Calculated properties

rev-vdW-DF2 run on Ga in place of one Si atom 5.3 Å below the Si-terminated ZrSi2(021) surface, axes c < a < b finished: height of Ga above the clean surface's top atoms = -5.28 Å, displacement of Ga from the lattice site = 0.01 Å, distance from Ga to the nearest Si = 2.62 Å, distance from Ga to the nearest Zr = 2.85 Å, Bader charge of Ga = -0.28 e, largest displacement of a host atom = 0.06 Å